Simulation summary

At the r²SCAN level, K₂BaGeO₄ (I4̄) shows a hole eff. mass (ab plane) of 8.1 m_0 and a c-axis hole effective mass of 17 m_0.

According to r²SCAN, MgNbRh2 (Fm-3m) has an ε2^inter(0.5 eV) of 89, an ε2^inter(0.75 eV) of 66, an ε2^inter(1 eV) of 30, an ε2^inter(1.25 eV) of 21, an ε2^inter(1.5 eV) of 17 and an ε2^inter(2 eV) of 13.

According to r²SCAN, Sr₃Au₅ (Cmcm) has an ε2^inter(0.5 eV) of 55, an ε2^inter(0.75 eV) of 47, an ε2^inter(1 eV) of 25, an ε2^inter(1.25 eV) of 19, an ε2^inter(1.5 eV) of 14 and an ε2^inter(2 eV) of 11.

At the r²SCAN level, LaY2Cu2 (P4/mbm) shows a (ρλ)_max (worst transport axis) of 13.5 ×10⁻¹⁶ Ω m².

According to r²SCAN, WMo₇ (R3̄m) has a main component Vzz of the EFG tensor at W of -1.85 ×10²¹ V/m² and a ηQ(W) of 0.00.

At the r2SCAN shifted to the HSE06 gap level, RbHfTiN₃ (Cmcm) shows a static refractive index n(0) of 2.63, a high-frequency dielectric constant of 6.91, an index of refraction n for 589 nm light of 3.01, a long-wavelength refractive-index anisotropy of 0.018, a Δn(589 nm) of 0.307 and a direct absorption edge (α = 1 μm⁻¹) of 2.04 eV.

According to r2SCAN+rVV10, Nb₂SiSe₄ (P2₁/c) has a density-of-states mass md* for holes of 1.7 m_0, a valence band effective density of states Nv at 300 K of 5.7e+19 cm^-3 and an energy offset between the first and second valence bands of 0.00 eV.

According to r²SCAN, BaMg₄Ag₂ (R3̄m) has an optical absorption per unit volume of a small spherical particle in water between 400 and 700 nm of 17 μm²/μm³ and an optical absorption per unit volume of a small spherical particle in water between 700 and 1350 nm of 4.6 μm²/μm³.